Computed values

| Crystal | Functional | Contact coupling a of ¹³C at C1 [MHz] | Nuclear memories per centre | Ramsey time T2* [µs] |
|---|---|---|---|---|
| NV (charge state −1) in diamond with a C-13 isotope fraction of 2.4% under an applied strain of (+1.5, +1.5, 0)% | Our DFT code (PBE, 216 sites) and PyCCE | 112 | 0.855 | 0.581 |
| singly negative NV centre in zinc-blende SiC with a lattice strain of (+2, +2, +2)% and a nuclear spin bath of 0.53% ¹³C and 3.8% ²⁹Si | VASP (HSE06) and PyCCE | 47.3 | 0.414 | 2.80 |
| VV⁰ in 3C-SiC with side C at (−1, −1, 0)% strain, 2.2% ¹³C and 0.8% ²⁹Si | VASP (PBE) and PyCCE | 47.5 | 0.353 | 2.59 |